DFT results

SiH$_2$Cl$_2$ adsorbed on Si-terminated PtSi(011) (b < a < c) precovered with 5.1 F nm⁻², in-plane cell area 1.58 nm² / rev-vdW-DF2 / r$_{max}$(Cl–Si), adsorbate-internal bonds: 2.07 Å / r$_{max}$(Si–H), adsorbate-internal bonds: 1.49 Å
amorphous In-Ga-Zn oxide (In:Ga:Zn = 4:1:1), O atom (bonded to 4 In; 3.61 Å from the defect) at an O vacancy holding one H (charge -1; as H on metal; the missing O was bonded to 4 In; nearest metals In at 1.6 Å, In at 2.0 Å, In at 2.3 Å, In at 2.7 Å and In at 3.8 Å) / LAK on r2SCAN geometries (remark: such values missed their lab check; a learned potential made the glass; it may ionize in a larger cell; metals trap two of the electrons, and in HSE06 such forms are almost never as stable as charge +1) / electric quadrupole coupling constant C_Q of the O-17 nucleus: -2.72 MHz
α-Al$_2$O$_3$, Mg-for-Al substitution next to a Cl-for-O substitution (MgAl–ClO), charge +1, spin 1/2, about C1 symmetry, nucleus: Al with 6 O at 1.82 to 2.03 Å, 1.86 Å from the atom with the most spin / DD-PBE0 on HSE06 geometries (remark: this charge is never the stable one) / e²qQ/h of ²⁷Al: -3.21 MHz / Voronoi spin population of the atom: -0.010 electrons
clean NiSi(010) (Pnma setting, b the shortest axis), O atom (bonded to S, and to Si of the surface; one of 2 alike) of intact adsorbed SO2, surface coverage 0.89 nm⁻² / RPBE ΔSCF on r2SCAN+rVV10 geometries (remark: not checked against measurements; the thin slab distorts; the surface is metastable, as it has a lower form) / O 1s BE shift (after adding the work function of the surface without adsorbates, reference: O attached to S in SO$_2$ vapor): -3.65 eV
luzonite Ga$_3$AlAs$_4$ in P-43m, cubic, C-for-As substitution (CAs), alloy with ordered site occupancies / HSE06 + a hydrogenic model with r2SCAN's band mass (remark: not checked against measurements) / (0/−) CTL above the VBM: 0.04 eV / (0/−) CTL below the CBM: 1.63 eV
clean Si(001)-2×1, reaction Ge2H6(g) → Ge2H5* + H* (dissociative adsorption) at the two atoms of one dimer (bare Ge and bare Ge), 2.36 nm² cell / RPBE//r2SCAN+rVV10 (remark: not checked against measurements) / pre-reaction adsorption energy, negative when bound: -0.01 eV
solid Cu(C5H2F7N2)2 (C5H2F7N2 has SMILES N=C(C(F)=C([NH-])C(F)(F)F)C(F)(F)F), molecular crystal, space group P-1, 4 formula units per primitive cell / r2SCAN-D4//rev-vdW-DF2 (remark: the same calculation in rev-vdW-DF2 missed its lab check on differences between like compounds) / sublimation enthalpy ΔH$_{sub}$ at 298 K: 119.8 kJ/mol
a-InGaO (In:Ga = 3:1), O atom (bonded to 1 In and 3 Ga at 1.89 to 2.16 Å), quenched sample no. 5, free of defects / LAK on r2SCAN geometries (remark: such values missed their lab check; a learned potential made the glass) / electric quadrupole coupling constant C_Q of the O-17 nucleus: 2.23 MHz